DFT results

Calculations on Sn5Si7 (P3m1) with PET-OMAD-S (machine-learned potential) yield a volume of 26 Å³/atom.